We ran RPBE//r2SCAN+rVV10 on the reaction 1/2 O2(g) → O(surface) on O-adsorbed Cu(100) (θ = 23.7 O/nm², initially adsorbate-free surface) (1.01 nm² surface cell) (remark: r2SCAN+rVV10 missed its lab check; a rebuilt layer, which a real surface needn't reach; its electronic state is in doubt; r2SCAN+rVV10's magnetism here may be an artefact) and found that its mean reaction energy (from zero up to this coverage) is -0.91 eV and its mean reaction energy (from 15.8 per nm² up to this coverage) is -0.85 eV.

We ran rev-vdW-DF2//r2SCAN+rVV10 on the reaction HI(g) → I(surface) + 1/2 H2(g) on I-adsorbed Ir(111) (θ = 5.2 I/nm², initially adsorbate-free surface) (0.76 nm² surface cell) (remark: r2SCAN+rVV10 missed its lab check) and found that its mean reaction energy (from zero up to this coverage) is -1.83 eV.

When the reaction Cl(g) → Cl(surface) on clean p(2×2)-reconstructed Si(100) surface with asymmetric (buckled) dimers after uptake of 3.4 Cl atoms/nm² (1.18 nm² surface cell) is calculated with rev-vdW-DF2//r2SCAN+rVV10 (remark: r2SCAN+rVV10 missed its lab check on metals), the mean reaction energy (from zero up to this coverage) is -4.01 eV.

We ran RPBE//r2SCAN+rVV10 on the reaction HF(g) → HF(surface, split or whole) on initially bare monoclinic HfO2(-111), after adsorbing 3.1 HF per nm² (1.31 nm² cell) (remark: not checked against measurements; a rebuilt layer, which a real surface needn't reach) and found that its mean reaction energy (from zero up to this coverage) is -1.40 eV and its mean reaction energy (from 1.5 per nm² up to this coverage) is -1.36 eV.